(100) tetragonal HfO2 surface, slab thickness = 3.6 Å by PBEsol → specific surface energy 1.05 J m-2
WMoSTe3 in Imm2 by rev-vdW-DF2 → mean atomic volume 23.6 Å³ per atom